Relaxed structures from a DFT study of the reaction Ge2H5* → GeH2* + GeH3* (decomposition of an adsorbed fragment; the group's GeH3 moves to a surface Si atom that is three or more bonds from its site, and its Ge atom bonds to a surface Ge atom that is two bonds from its site) at the two atoms of one dimer (Si-Ge2H5 and Si-H) on otherwise clean Si0.5Ge0.5(001)-2×1, strained to the lattice of Si (−2.0%)

They can include metastable forms and reference structures, such as a clean host or a free molecule. Learned potentials proposed many of the starting structures, and made any amorphous part.

A slab (Ge57H38Si57), relaxed in r2SCAN+rVV10 with the first 64 atoms held:
152
Lattice="15.3748 0 0 0 15.3748 0 0 0 25" pbc="T T F"
H 1.922 0.803 6.033
H 5.766 0.766 6
H 9.609 0.803 6.033
H 13.453 0.766 6
H 1.922 3.04 6.033
H 9.609 3.04 6.033
H 5.766 3.078 6
H 13.453 3.078 6
H 1.922 4.647 6.033
H 5.766 4.647 6.033
H 9.609 4.61 6
H 13.453 4.61 6
H 1.922 6.884 6.033
H 5.766 6.884 6.033
H 9.609 6.921 6
H 13.453 6.921 6
H 1.922 8.453 6
H 5.766 8.453 6
H 9.609 8.453 6
H 13.453 8.491 6.033
H 13.453 10.728 6.033
H 1.922 10.765 6
H 5.766 10.765 6
H 9.609 10.765 6
H 1.922 12.335 6.033
H 5.766 12.335 6.033
H 9.609 12.297 6
H 13.453 12.335 6.033
H 1.922 14.571 6.033
H 5.766 14.571 6.033
H 9.609 14.609 6
H 13.453 14.571 6.033
Si 1.922 1.922 7.018
Ge 5.766 1.922 7.018
Si 9.609 1.922 7.018
Ge 13.453 1.922 7.018
Si 1.922 5.766 7.018
Si 5.766 5.766 7.018
Ge 9.609 5.766 7.018
Ge 13.453 5.766 7.018
Ge 1.922 9.609 7.018
Ge 5.766 9.609 7.018
Ge 9.609 9.609 7.018
Si 13.453 9.609 7.018
Si 1.922 13.453 7.018
Si 5.766 13.453 7.018
Ge 9.609 13.453 7.018
Si 13.453 13.453 7.018
Si 0 1.922 8.424
Ge 3.844 1.922 8.424
Si 7.687 1.922 8.424
Ge 11.531 1.922 8.424
Ge 0 5.766 8.424
Si 3.844 5.766 8.424
Ge 7.687 5.766 8.424
Ge 11.531 5.766 8.424
Ge 0 9.609 8.424
Si 3.844 9.609 8.424
Si 7.687 9.609 8.424
Si 11.531 9.609 8.424
Ge 0 13.453 8.424
Ge 3.844 13.453 8.424
Si 7.687 13.453 8.424
Si 11.531 13.453 8.424
Si 7.688 0 9.786
Si 15.331 0.028 9.814
Ge 7.652 3.817 9.845
Si 11.579 3.844 9.83
Ge 15.298 3.814 9.838
Si 3.861 3.87 9.796
Ge 3.861 7.689 9.804
Ge 7.692 7.716 9.836
Ge 11.576 7.713 9.847
Si 15.371 7.687 9.827
Ge 3.851 11.505 9.842
Si 7.68 11.529 9.78
Si 11.546 11.533 9.767
Si 15.349 11.531 9.815
Ge 3.863 0 9.864
Ge 11.561 15.342 9.872
Si 1.878 0.034 11.121
Ge 1.929 3.819 11.148
Si 1.915 7.723 11.125
Si 1.875 11.514 11.135
Si 9.616 11.533 11.075
Ge 9.645 3.808 11.18
Si 9.628 7.723 11.164
Si 9.57 15.345 11.166
Ge 5.713 3.841 11.329
Si 13.413 3.822 11.309
Ge 5.769 7.703 11.317
Ge 13.514 7.703 11.341
Ge 5.803 11.538 11.306
Ge 13.443 11.533 11.261
Ge 5.82 15.37 11.31
Si 13.489 15.368 11.317
Si 9.669 9.648 12.435
Si 1.924 1.888 12.51
Si 9.595 1.864 12.532
Ge 1.916 5.807 12.521
Ge 9.664 5.799 12.535
Si 1.909 9.616 12.475
Si 9.579 13.407 12.465
Ge 1.899 13.473 12.481
Si 13.433 1.913 12.695
Si 13.479 9.639 12.748
Si 13.475 13.457 12.711
Ge 5.714 1.914 12.82
Ge 13.484 5.724 12.8
Ge 5.754 5.783 12.808
Ge 5.75 9.619 12.809
Ge 5.785 13.452 12.828
Si 7.87 9.626 13.928
Ge 0.046 2.043 14.029
Si 0.1 9.706 14.002
Ge 11.455 9.706 14.025
Si 0.044 13.277 14.04
Ge 11.452 13.284 13.991
Si 3.675 1.769 14.073
Ge 7.782 1.758 14.13
Ge 11.467 2.048 14.076
Si 0.109 5.636 14.124
Ge 7.791 5.84 14.144
Si 3.681 9.504 14.05
Si 7.849 13.524 14.067
Si 3.726 13.619 14.079
Ge 11.456 5.711 14.171
Ge 3.748 5.946 14.183
Si 0.951 7.691 14.805
Ge 2.819 11.569 14.84
Ge 2.823 3.833 14.911
Ge 0.903 15.316 14.901
Ge 10.553 15.339 14.868
Ge 8.77 3.798 15.002
Si 8.648 11.536 15.011
Si 8.522 7.819 15.265
Si 10.912 7.752 15.277
Si 0.522 11.489 15.519
Si 0.528 3.836 15.605
Si 3.152 7.797 15.614
Si 8.271 15.275 15.611
Ge 3.282 -0.001 15.722
Si 11.066 3.839 15.66
Ge 11.032 11.512 15.711
H 7.697 11.496 16.46
H 11.395 7.835 16.688
H 5.978 7.994 17.316
Ge 7.484 8.268 17.352
Ge 7.657 10.635 17.853
H 6.414 11.291 18.452
H 8.093 7.571 18.568
H 8.918 11.12 18.554

A slab (Ge57H38Si57), relaxed in r2SCAN+rVV10 with the first 64 atoms held:
152
Lattice="15.3748 0 0 0 15.3748 0 0 0 25" pbc="T T F"
H 1.922 0.803 6.033
H 5.766 0.766 6
H 9.609 0.803 6.033
H 13.453 0.766 6
H 1.922 3.04 6.033
H 9.609 3.04 6.033
H 5.766 3.078 6
H 13.453 3.078 6
H 1.922 4.647 6.033
H 5.766 4.647 6.033
H 9.609 4.61 6
H 13.453 4.61 6
H 1.922 6.884 6.033
H 5.766 6.884 6.033
H 9.609 6.921 6
H 13.453 6.921 6
H 1.922 8.453 6
H 5.766 8.453 6
H 9.609 8.453 6
H 13.453 8.491 6.033
H 13.453 10.728 6.033
H 1.922 10.765 6
H 5.766 10.765 6
H 9.609 10.765 6
H 1.922 12.335 6.033
H 5.766 12.335 6.033
H 9.609 12.297 6
H 13.453 12.335 6.033
H 1.922 14.571 6.033
H 5.766 14.571 6.033
H 9.609 14.609 6
H 13.453 14.571 6.033
Si 1.922 1.922 7.018
Ge 5.766 1.922 7.018
Si 9.609 1.922 7.018
Ge 13.453 1.922 7.018
Si 1.922 5.766 7.018
Si 5.766 5.766 7.018
Ge 9.609 5.766 7.018
Ge 13.453 5.766 7.018
Ge 1.922 9.609 7.018
Ge 5.766 9.609 7.018
Ge 9.609 9.609 7.018
Si 13.453 9.609 7.018
Si 1.922 13.453 7.018
Si 5.766 13.453 7.018
Ge 9.609 13.453 7.018
Si 13.453 13.453 7.018
Si 0 1.922 8.424
Ge 3.844 1.922 8.424
Si 7.687 1.922 8.424
Ge 11.531 1.922 8.424
Ge 0 5.766 8.424
Si 3.844 5.766 8.424
Ge 7.687 5.766 8.424
Ge 11.531 5.766 8.424
Ge 0 9.609 8.424
Si 3.844 9.609 8.424
Si 7.687 9.609 8.424
Si 11.531 9.609 8.424
Ge 0 13.453 8.424
Ge 3.844 13.453 8.424
Si 7.687 13.453 8.424
Si 11.531 13.453 8.424
Si 7.679 0.001 9.789
Si 15.318 0.027 9.813
Ge 7.657 3.818 9.836
Si 11.582 3.843 9.834
Ge 15.321 3.816 9.847
Si 3.887 3.869 9.786
Ge 3.843 7.685 9.822
Ge 11.561 7.716 9.834
Si 15.359 7.688 9.819
Ge 3.863 11.504 9.826
Si 7.697 11.528 9.768
Si 11.559 11.535 9.777
Si 15.35 11.535 9.822
Ge 3.834 -0.002 9.876
Ge 7.681 7.71 9.852
Ge 11.554 15.343 9.863
Si 1.847 0.026 11.15
Ge 1.972 3.814 11.143
Si 1.881 7.715 11.141
Si 1.897 11.511 11.117
Si 9.621 11.534 11.077
Ge 9.639 3.797 11.178
Si 9.634 7.716 11.172
Si 9.566 15.347 11.159
Ge 5.802 0 11.312
Ge 5.731 3.847 11.321
Si 13.425 3.824 11.308
Ge 5.751 7.682 11.347
Ge 13.492 7.73 11.312
Ge 5.822 11.519 11.27
Ge 13.453 11.559 11.292
Si 13.474 15.373 11.306
Si 9.67 9.648 12.44
Si 1.922 1.895 12.523
Si 9.599 1.857 12.539
Ge 1.92 5.788 12.537
Ge 9.601 5.784 12.541
Si 1.906 9.628 12.464
Ge 1.892 13.442 12.499
Si 9.632 13.416 12.46
Si 13.434 1.919 12.684
Si 13.445 13.49 12.744
Ge 5.726 1.915 12.813
Ge 5.778 5.759 12.843
Ge 13.503 5.752 12.756
Ge 5.749 9.627 12.798
Si 13.475 9.644 12.75
Ge 5.761 13.429 12.782
Si 7.865 9.625 13.929
Ge 0.037 1.872 14.034
Si 0.101 9.556 13.993
Si 3.677 9.699 14.029
Ge 11.453 9.73 14.036
Si 7.819 13.417 14.016
Ge 11.414 13.439 14.048
Ge 11.469 1.824 14.06
Si 3.689 1.994 14.078
Ge 11.497 5.832 14.138
Si 0.093 5.923 14.122
Si 3.735 13.27 14.08
Si 0.025 13.578 14.074
Ge 7.78 2.009 14.152
Ge 3.764 5.628 14.221
Ge 7.819 5.702 14.193
Si 0.944 3.897 14.846
Si 2.801 7.69 14.812
Si 0.938 11.577 14.783
Si 10.542 3.828 14.882
Ge 2.854 15.309 14.882
Si 8.778 15.363 14.855
Si 8.72 11.511 15.022
Si 8.44 7.775 15.239
Si 10.831 7.8 15.293
Si 0.575 7.78 15.517
Ge 0.474 0.005 15.686
Ge 3.202 3.739 15.75
Ge 3.218 11.479 15.66
Ge 11.09 11.569 15.697
Ge 11.045 15.32 15.673
Ge 8.295 3.832 15.802
H 7.736 11.468 16.465
H 11.344 7.823 16.694
H 5.913 8 17.306
Ge 7.423 8.252 17.333
Ge 7.623 10.612 17.854
H 6.388 11.306 18.426
H 8.01 7.55 18.558
H 8.885 11.066 18.575

A slab (Ge57H38Si57), relaxed in r2SCAN+rVV10 with the first 64 atoms held:
152
Lattice="15.3748 0 0 0 15.3748 0 0 0 25" pbc="T T F"
H 1.922 0.803 6.033
H 5.766 0.766 6
H 9.609 0.803 6.033
H 13.453 0.766 6
H 1.922 3.04 6.033
H 9.609 3.04 6.033
H 5.766 3.078 6
H 13.453 3.078 6
H 1.922 4.647 6.033
H 5.766 4.647 6.033
H 9.609 4.61 6
H 13.453 4.61 6
H 1.922 6.884 6.033
H 5.766 6.884 6.033
H 9.609 6.921 6
H 13.453 6.921 6
H 1.922 8.453 6
H 5.766 8.453 6
H 9.609 8.453 6
H 13.453 8.491 6.033
H 13.453 10.728 6.033
H 1.922 10.765 6
H 5.766 10.765 6
H 9.609 10.765 6
H 1.922 12.335 6.033
H 5.766 12.335 6.033
H 9.609 12.297 6
H 13.453 12.335 6.033
H 1.922 14.571 6.033
H 5.766 14.571 6.033
H 9.609 14.609 6
H 13.453 14.571 6.033
Si 1.922 1.922 7.018
Ge 5.766 1.922 7.018
Si 9.609 1.922 7.018
Ge 13.453 1.922 7.018
Si 1.922 5.766 7.018
Si 5.766 5.766 7.018
Ge 9.609 5.766 7.018
Ge 13.453 5.766 7.018
Ge 1.922 9.609 7.018
Ge 5.766 9.609 7.018
Ge 9.609 9.609 7.018
Si 13.453 9.609 7.018
Si 1.922 13.453 7.018
Si 5.766 13.453 7.018
Ge 9.609 13.453 7.018
Si 13.453 13.453 7.018
Si 0 1.922 8.424
Ge 3.844 1.922 8.424
Si 7.687 1.922 8.424
Ge 11.531 1.922 8.424
Ge 0 5.766 8.424
Si 3.844 5.766 8.424
Ge 7.687 5.766 8.424
Ge 11.531 5.766 8.424
Ge 0 9.609 8.424
Si 3.844 9.609 8.424
Si 7.687 9.609 8.424
Si 11.531 9.609 8.424
Ge 0 13.453 8.424
Ge 3.844 13.453 8.424
Si 7.687 13.453 8.424
Si 11.531 13.453 8.424
Si 7.677 0 9.79
Si 15.319 0.027 9.811
Ge 7.657 3.817 9.835
Si 11.583 3.843 9.833
Ge 15.323 3.815 9.847
Si 3.888 3.868 9.787
Ge 3.846 7.686 9.823
Ge 11.559 7.716 9.833
Si 15.361 7.688 9.818
Ge 3.864 11.504 9.828
Si 7.696 11.528 9.769
Si 11.556 11.535 9.777
Si 15.351 11.535 9.821
Ge 7.68 7.711 9.854
Ge 11.55 15.343 9.861
Ge 3.835 15.373 9.878
Si 1.847 0.026 11.149
Ge 1.974 3.814 11.144
Si 1.883 7.716 11.141
Si 1.897 11.51 11.118
Si 9.619 11.534 11.079
Ge 9.64 3.796 11.175
Si 9.632 7.718 11.173
Si 9.564 15.346 11.161
Si 13.472 0.001 11.298
Ge 5.732 3.848 11.322
Si 13.426 3.822 11.306
Ge 13.492 7.725 11.304
Ge 5.822 11.519 11.273
Ge 13.453 11.558 11.288
Ge 5.802 15.373 11.316
Ge 5.752 7.687 11.353
Si 9.668 9.648 12.444
Si 1.923 1.895 12.524
Si 9.597 1.858 12.537
Ge 1.923 5.789 12.536
Ge 9.602 5.782 12.537
Si 1.907 9.628 12.468
Ge 1.888 13.443 12.497
Si 9.626 13.415 12.465
Si 13.433 1.919 12.682
Si 13.474 9.637 12.738
Si 13.44 13.495 12.73
Ge 5.727 1.916 12.815
Ge 5.781 5.76 12.844
Ge 13.506 5.75 12.752
Ge 5.752 9.632 12.809
Ge 5.762 13.427 12.79
Si 7.872 9.626 13.946
Ge 0.035 1.871 14.033
Si 0.091 9.546 13.987
Si 3.675 9.708 14.039
Ge 11.46 9.724 14.029
Si 7.819 13.405 14.033
Ge 11.417 13.441 14.041
Ge 11.469 1.821 14.058
Si 3.691 2.001 14.082
Ge 11.5 5.827 14.13
Si 0.096 5.923 14.118
Si 3.728 13.278 14.08
Si 0.013 13.588 14.062
Ge 7.783 2.004 14.153
Ge 3.765 5.636 14.221
Ge 7.823 5.697 14.192
Si 0.944 3.896 14.843
Si 2.802 7.697 14.818
Si 0.902 11.579 14.759
Si 10.543 3.825 14.879
Ge 2.851 15.318 14.883
Si 8.778 15.357 14.858
Si 8.75 11.508 15.038
Si 8.448 7.763 15.244
Si 10.84 7.795 15.285
Si 0.573 7.778 15.517
Ge 0.469 0.004 15.684
Ge 3.201 3.746 15.749
Ge 3.168 11.493 15.65
Ge 11.128 11.568 15.688
Ge 11.046 15.317 15.67
Ge 8.298 3.829 15.803
H 8.05 11.435 16.624
H 11.356 7.814 16.685
H 5.641 10.96 16.716
Ge 7.504 8.221 17.38
Ge 6.926 10.573 17.447
H 6.146 7.547 17.598
H 8.382 7.941 18.597
H 7.013 11.323 18.777

A slab (Ge57H38Si57), relaxed in r2SCAN+rVV10 with the first 64 atoms held:
152
Lattice="15.3748 0 0 0 15.3748 0 0 0 25" pbc="T T F"
H 1.922 0.803 6.033
H 5.766 0.766 6
H 9.609 0.803 6.033
H 13.453 0.766 6
H 1.922 3.04 6.033
H 9.609 3.04 6.033
H 5.766 3.078 6
H 13.453 3.078 6
H 1.922 4.647 6.033
H 5.766 4.647 6.033
H 9.609 4.61 6
H 13.453 4.61 6
H 1.922 6.884 6.033
H 5.766 6.884 6.033
H 9.609 6.922 6
H 13.453 6.922 6
H 1.922 8.453 6
H 5.766 8.453 6
H 9.609 8.453 6
H 13.453 8.491 6.033
H 13.453 10.728 6.033
H 1.922 10.765 6
H 5.766 10.765 6
H 9.609 10.765 6
H 1.922 12.335 6.033
H 5.766 12.335 6.033
H 9.609 12.297 6
H 13.453 12.335 6.033
H 1.922 14.571 6.033
H 5.766 14.571 6.033
H 9.609 14.609 6
H 13.453 14.571 6.033
Si 1.922 1.922 7.018
Ge 5.766 1.922 7.018
Si 9.609 1.922 7.018
Ge 13.453 1.922 7.018
Si 1.922 5.766 7.018
Si 5.766 5.766 7.018
Ge 9.609 5.766 7.018
Ge 13.453 5.766 7.018
Ge 1.922 9.609 7.018
Ge 5.766 9.609 7.018
Ge 9.609 9.609 7.018
Si 13.453 9.609 7.018
Si 1.922 13.453 7.018
Si 5.766 13.453 7.018
Ge 9.609 13.453 7.018
Si 13.453 13.453 7.018
Si 0 1.922 8.424
Ge 3.844 1.922 8.424
Si 7.687 1.922 8.424
Ge 11.531 1.922 8.424
Ge 0 5.766 8.424
Si 3.844 5.766 8.424
Ge 7.687 5.766 8.424
Ge 11.531 5.766 8.424
Ge 0 9.609 8.424
Si 3.844 9.609 8.424
Si 7.687 9.609 8.424
Si 11.531 9.609 8.424
Ge 0 13.453 8.424
Ge 3.844 13.453 8.424
Si 7.687 13.453 8.424
Si 11.531 13.453 8.424
Si 7.675 0.003 9.783
Si 15.322 0.027 9.812
Ge 7.657 3.817 9.834
Si 11.586 3.844 9.84
Ge 15.315 3.813 9.845
Si 3.878 3.868 9.787
Ge 3.842 7.687 9.821
Ge 7.677 7.712 9.849
Ge 11.561 7.72 9.84
Si 15.356 7.69 9.819
Ge 3.859 11.502 9.828
Si 7.702 11.529 9.769
Si 11.563 11.532 9.785
Si 15.352 11.533 9.826
Ge 3.833 0 9.874
Ge 11.559 15.343 9.86
Si 1.849 0.018 11.149
Ge 1.959 3.803 11.142
Si 1.878 7.705 11.135
Si 1.895 11.497 11.127
Si 9.625 11.527 11.089
Si 9.566 15.355 11.145
Ge 9.638 3.796 11.177
Si 9.625 7.716 11.171
Ge 5.8 0.007 11.305
Si 13.48 -0.001 11.305
Si 13.428 3.832 11.321
Ge 5.729 3.85 11.311
Ge 5.753 7.689 11.345
Ge 13.494 7.729 11.321
Ge 5.825 11.525 11.262
Ge 13.459 11.547 11.307
Si 9.647 13.428 12.449
Si 1.918 1.885 12.525
Si 9.597 1.855 12.54
Ge 1.914 5.776 12.516
Ge 9.607 5.784 12.539
Si 1.901 9.61 12.47
Si 9.658 9.64 12.461
Ge 1.901 13.436 12.494
Si 13.442 1.919 12.687
Si 13.47 13.489 12.741
Ge 5.72 1.922 12.805
Ge 5.775 5.76 12.826
Ge 13.524 5.763 12.78
Ge 5.75 9.64 12.793
Si 13.497 9.631 12.781
Ge 5.759 13.438 12.769
Ge 0.039 1.862 14.045
Si 0.126 9.521 14.037
Si 7.838 9.63 13.978
Si 3.676 9.723 14.004
Si 7.813 13.447 14.011
Ge 11.433 13.486 14.037
Ge 11.472 1.825 14.058
Si 3.69 2.016 14.078
Ge 3.736 5.661 14.144
Ge 11.497 5.837 14.146
Si 0.13 5.944 14.141
Ge 11.449 9.688 14.054
Si 3.739 13.294 14.076
Si 0.046 13.566 14.076
Ge 7.768 2.019 14.152
Ge 7.813 5.709 14.169
Si 8.788 0.008 14.841
Si 0.954 3.896 14.829
Si 0.959 11.56 14.779
Si 8.857 11.55 14.83
Si 10.536 3.828 14.874
Ge 2.863 15.333 14.888
Si 2.933 7.732 14.974
Si 8.385 7.758 15.273
Si 10.79 7.779 15.332
Si 0.613 7.769 15.608
Ge 3.24 11.49 15.639
Ge 3.213 3.782 15.712
Ge 11.106 11.586 15.661
Ge 11.049 15.334 15.69
Ge 0.483 15.369 15.693
Ge 8.289 3.846 15.789
H 4.009 8.04 16.442
H 11.314 7.805 16.728
H 4.776 5.881 17.335
Ge 7.299 8.083 17.368
Ge 4.977 7.376 17.548
H 7.334 9.557 17.78
H 7.914 7.266 18.512
H 4.316 7.812 18.854

A slab (Ge57H38Si57), relaxed in r2SCAN+rVV10 with the first 64 atoms held:
152
Lattice="15.3748 0 0 0 15.3748 0 0 0 25" pbc="T T F"
H 1.922 0.803 6.033
H 5.766 0.766 6
H 9.609 0.803 6.033
H 13.453 0.766 6
H 1.922 3.04 6.033
H 9.609 3.04 6.033
H 5.766 3.078 6
H 13.453 3.078 6
H 1.922 4.647 6.033
H 5.766 4.647 6.033
H 9.609 4.61 6
H 13.453 4.61 6
H 1.922 6.884 6.033
H 5.766 6.884 6.033
H 9.609 6.922 6
H 13.453 6.922 6
H 1.922 8.453 6
H 5.766 8.453 6
H 9.609 8.453 6
H 13.453 8.491 6.033
H 13.453 10.728 6.033
H 1.922 10.765 6
H 5.766 10.765 6
H 9.609 10.765 6
H 1.922 12.335 6.033
H 5.766 12.335 6.033
H 9.609 12.297 6
H 13.453 12.335 6.033
H 1.922 14.571 6.033
H 5.766 14.571 6.033
H 9.609 14.609 6
H 13.453 14.571 6.033
Si 1.922 1.922 7.018
Ge 5.766 1.922 7.018
Si 9.609 1.922 7.018
Ge 13.453 1.922 7.018
Si 1.922 5.766 7.018
Si 5.766 5.766 7.018
Ge 9.609 5.766 7.018
Ge 13.453 5.766 7.018
Ge 1.922 9.609 7.018
Ge 5.766 9.609 7.018
Ge 9.609 9.609 7.018
Si 13.453 9.609 7.018
Si 1.922 13.453 7.018
Si 5.766 13.453 7.018
Ge 9.609 13.453 7.018
Si 13.453 13.453 7.018
Si 0 1.922 8.424
Ge 3.844 1.922 8.424
Si 7.687 1.922 8.424
Ge 11.531 1.922 8.424
Ge 0 5.766 8.424
Si 3.844 5.766 8.424
Ge 7.687 5.766 8.424
Ge 11.531 5.766 8.424
Ge 0 9.609 8.424
Si 3.844 9.609 8.424
Si 7.687 9.609 8.424
Si 11.531 9.609 8.424
Ge 0 13.453 8.424
Ge 3.844 13.453 8.424
Si 7.687 13.453 8.424
Si 11.531 13.453 8.424
Si 7.674 0.002 9.784
Si 15.322 0.027 9.812
Ge 7.658 3.817 9.836
Si 11.585 3.842 9.834
Ge 15.324 3.816 9.847
Si 3.888 3.869 9.786
Ge 3.843 7.687 9.825
Ge 11.555 7.72 9.839
Si 15.357 7.688 9.821
Ge 3.865 11.502 9.829
Si 7.699 11.527 9.772
Si 11.556 11.533 9.781
Si 15.352 11.534 9.822
Ge 3.833 -0.001 9.875
Ge 7.673 7.711 9.852
Ge 11.557 15.343 9.86
Ge 1.974 3.815 11.144
Si 1.88 7.714 11.141
Si 1.898 11.508 11.118
Si 9.621 11.525 11.091
Si 9.565 15.353 11.143
Si 1.848 0.025 11.15
Ge 9.642 3.794 11.175
Si 9.621 7.716 11.174
Ge 5.799 0.001 11.308
Si 13.478 0.001 11.302
Si 13.428 3.824 11.307
Ge 5.732 3.851 11.321
Ge 13.489 7.728 11.314
Ge 5.826 11.513 11.275
Ge 13.454 11.556 11.293
Ge 5.75 7.684 11.355
Si 9.643 13.428 12.448
Si 1.925 1.896 12.523
Si 9.601 1.852 12.535
Ge 1.926 5.789 12.539
Ge 9.605 5.779 12.534
Si 1.907 9.625 12.467
Si 9.649 9.639 12.468
Ge 1.898 13.441 12.496
Si 13.438 1.921 12.683
Si 13.462 13.492 12.736
Ge 5.723 1.916 12.808
Ge 13.507 5.75 12.758
Ge 5.786 5.759 12.847
Ge 5.754 9.627 12.816
Si 13.48 9.643 12.755
Ge 5.759 13.431 12.775
Ge 0.04 1.873 14.034
Si 0.104 9.552 14
Si 7.844 9.607 14.01
Si 3.675 9.702 14.036
Ge 11.452 9.69 14.043
Si 7.814 13.435 14.016
Ge 11.429 13.484 14.035
Ge 11.472 1.823 14.056
Si 3.691 1.998 14.08
Ge 7.775 2.009 14.146
Ge 11.5 5.827 14.133
Si 0.099 5.926 14.123
Si 3.736 13.272 14.081
Si 0.035 13.577 14.073
Ge 3.769 5.635 14.222
Ge 7.833 5.715 14.183
Si 0.95 3.899 14.844
Si 2.8 7.693 14.821
Si 8.86 11.537 14.833
Si 0.944 11.575 14.781
Si 8.789 15.373 14.841
Si 10.539 3.825 14.878
Ge 2.858 15.313 14.882
Si 8.433 7.745 15.312
Si 10.824 7.774 15.314
Si 0.572 7.777 15.53
Ge 0.478 0.005 15.687
Ge 3.219 11.483 15.666
Ge 11.112 11.583 15.657
Ge 11.053 15.332 15.688
Ge 3.207 3.744 15.751
Ge 8.291 3.834 15.786
H 11.375 7.802 16.7
H 5.986 7.769 17.394
Ge 7.508 7.913 17.492
H 7.794 9.318 18.034
H 9.788 5.816 18.485
Ge 8.418 6.259 18.992
H 7.505 5.044 19.064
H 8.583 6.85 20.389

A slab (Ge57H38Si57), relaxed in r2SCAN+rVV10 with the first 64 atoms held:
152
Lattice="15.3748 0 0 0 15.3748 0 0 0 25" pbc="T T F"
H 1.922 0.803 6.033
H 5.766 0.766 6
H 9.609 0.803 6.033
H 13.453 0.766 6
H 1.922 3.04 6.033
H 9.609 3.04 6.033
H 5.766 3.078 6
H 13.453 3.078 6
H 1.922 4.647 6.033
H 5.766 4.647 6.033
H 9.609 4.61 6
H 13.453 4.61 6
H 1.922 6.884 6.033
H 5.766 6.884 6.033
H 9.609 6.922 6
H 13.453 6.922 6
H 1.922 8.453 6
H 5.766 8.453 6
H 9.609 8.453 6
H 13.453 8.491 6.033
H 13.453 10.728 6.033
H 1.922 10.765 6
H 5.766 10.765 6
H 9.609 10.765 6
H 1.922 12.335 6.033
H 5.766 12.335 6.033
H 9.609 12.297 6
H 13.453 12.335 6.033
H 1.922 14.571 6.033
H 5.766 14.571 6.033
H 9.609 14.609 6
H 13.453 14.571 6.033
Si 1.922 1.922 7.018
Ge 5.766 1.922 7.018
Si 9.609 1.922 7.018
Ge 13.453 1.922 7.018
Si 1.922 5.766 7.018
Si 5.766 5.766 7.018
Ge 9.609 5.766 7.018
Ge 13.453 5.766 7.018
Ge 1.922 9.609 7.018
Ge 5.766 9.609 7.018
Ge 9.609 9.609 7.018
Si 13.453 9.609 7.018
Si 1.922 13.453 7.018
Si 5.766 13.453 7.018
Ge 9.609 13.453 7.018
Si 13.453 13.453 7.018
Si 0 1.922 8.424
Ge 3.844 1.922 8.424
Si 7.687 1.922 8.424
Ge 11.531 1.922 8.424
Ge 0 5.766 8.424
Si 3.844 5.766 8.424
Ge 7.687 5.766 8.424
Ge 11.531 5.766 8.424
Ge 0 9.609 8.424
Si 3.844 9.609 8.424
Si 7.687 9.609 8.424
Si 11.531 9.609 8.424
Ge 0 13.453 8.424
Ge 3.844 13.453 8.424
Si 7.687 13.453 8.424
Si 11.531 13.453 8.424
Si 7.669 0.003 9.787
Si 15.325 0.03 9.812
Ge 7.677 3.815 9.834
Si 11.604 3.847 9.838
Ge 15.318 3.814 9.847
Si 3.881 3.867 9.786
Ge 3.833 7.69 9.819
Ge 7.663 7.716 9.842
Ge 11.551 7.718 9.841
Si 15.349 7.686 9.822
Ge 3.875 11.502 9.836
Si 7.697 11.528 9.774
Si 11.554 11.529 9.783
Si 15.367 11.531 9.821
Ge 11.552 15.347 9.857
Ge 3.841 15.372 9.874
Si 1.854 0.02 11.145
Ge 1.963 3.804 11.144
Si 1.871 7.704 11.137
Si 1.905 11.501 11.128
Si 9.621 11.527 11.094
Si 9.564 15.363 11.143
Ge 9.666 3.808 11.176
Si 9.606 7.724 11.16
Si 13.471 0.015 11.296
Ge 5.742 3.834 11.299
Si 13.439 3.842 11.334
Ge 5.742 7.714 11.339
Ge 13.483 7.702 11.325
Ge 5.832 11.535 11.293
Ge 13.462 11.533 11.281
Ge 5.797 15.357 11.322
Si 9.526 13.433 12.438
Si 1.918 1.885 12.523
Si 9.594 1.867 12.533
Ge 1.911 5.774 12.521
Ge 9.664 5.8 12.524
Si 1.9 9.611 12.469
Si 9.576 9.635 12.465
Ge 1.909 13.443 12.495
Si 13.442 1.92 12.701
Si 13.524 13.482 12.691
Ge 5.712 1.918 12.804
Ge 5.738 5.759 12.779
Ge 13.493 5.761 12.828
Ge 5.773 9.639 12.824
Si 13.519 9.625 12.756
Ge 5.812 13.435 12.832
Ge 11.469 13.484 13.925
Ge 0.045 1.862 14.049
Si 0.129 9.512 14.043
Ge 11.461 9.54 13.998
Si 3.679 9.724 13.997
Si 7.847 9.72 14.045
Ge 7.771 1.765 14.122
Si 3.686 2.008 14.077
Ge 11.47 2.074 14.081
Ge 3.734 5.662 14.149
Ge 7.774 5.827 14.097
Si 0.127 5.938 14.147
Si 3.752 13.292 14.074
Si 7.865 13.43 14.089
Si 0.058 13.566 14.08
Ge 11.438 5.727 14.18
Si 0.967 3.896 14.832
Si 0.961 11.553 14.777
Ge 10.453 0.053 14.91
Ge 10.424 11.532 14.882
Ge 2.861 15.321 14.888
Ge 8.759 3.804 14.989
Si 2.943 7.739 14.978
Si 10.775 7.703 15.349
Si 8.371 7.8 15.287
Si 8.15 11.559 15.532
Si 0.623 7.761 15.61
Ge 3.235 11.49 15.634
Si 8.175 15.252 15.593
Ge 3.225 3.775 15.715
Si 11.054 3.855 15.663
Ge 0.479 15.37 15.699
H 4.041 8.07 16.416
H 11.308 7.821 16.736
H 4.606 5.911 17.44
Ge 7.321 7.861 17.423
Ge 4.935 7.394 17.576
H 7.527 9.194 18.14
H 7.861 6.746 18.328
H 4.296 7.958 18.843
